| Compound | Case | Functional | Remark | Quadrupole coupling C_Q of ¹¹⁵In [MHz] | Field-gradient asymmetry η |
|---|---|---|---|---|---|
| amorphous oxide with a metal composition of In:Ga:Zn = 3:2:1 | In atom (with a share of the trapped electrons; neighbours O at 2.10, 2.16 and 2.22 Å; nearest metal In at 2.90 Å; 1.87 Å from the defect) at an O vacancy (charge 0; the missing O was bonded to 3 In; nearest metals In at 1.9 Å, In at 1.9 Å, In at 2.5 Å, In at 3.0 Å and Ga at 3.4 Å) | HSE06 on r2SCAN geometries | such values missed their lab check, which had only other elements; a learned potential made the glass | 329 | 0.41 |